Formula	Space group	Case	Functional	Result
SrAlSnH	P3m1, no. 156	-	r2SCAN with spin-orbit coupling	energy gap from the r2SCAN meta-GGA with spin-orbit interaction 0.74 eV
CsRu(PO4)2	P-3, no. 147	-	r2SCANh	max. atomic moment 1.57 μB; saturation magnetization 0.00 T; FM stabilisation energy against the most favourable competing order -23 meV per magnetic atom
K2Ni2CoF9	P3m1	-	r2SCAN+U	theoretical smallest direct band-gap energy Eg,dir 1.84 eV
BaSrNiPoO6	F-43m, no. 216	-	r2SCAN+U	max. atomic moment 1.63 μB; saturation magnetization 0.00 T; FM stabilisation energy against the most favourable competing order -88 meV per magnetic atom
SrCdO2	I41/amd, no. 141	-	HSE	magnetic moment 0.00 Bohr magnetons per atom
LaWO4Br	P-1, no. 2	-	HSE	theoretical band gap 3.84 eV
Fe2(SO4)2(OH)·H2O	P1, no. 1	-	r2SCAN+U	E_form -1.50 eV per atom
CsZnSb	P-6m2, no. 187	-	r2SCAN+rVV10	theoretical band gap 0.84 eV
MnCrO2(OH)2	P21/c, no. 14	element: Mn	PBEsol+U+V (U and V by linear response)	largest atomic magnetic moment from PBEsol+U+V 3.51 μB
SrCu9Sn4	I4/mcm, no. 140	-	r²SCAN	E_form -0.15 eV per atom
Sr2SeS	R-3m	-	r²SCAN	theoretical smallest direct band-gap energy Eg,dir 3.24 eV
GeCl	P-3m1, no. 164	-	HSE	theoretical band gap 1.15 eV
Rh3PdHg4Tl2	I4/mcm, no. 140	-	r²SCAN	E_form -0.04 eV per atom
CsBaPoF	P4/nmm, no. 129	-	HSE	theoretical band gap 1.74 eV
alpha-BaZr(PO4)2	-	-	r²SCAN	shear modulus G 36.2 GPa; Young's modulus 91 GPa
TiPO3F3	P-1, no. 2	-	r2SCAN+rVV10	E_form -3.07 eV per atom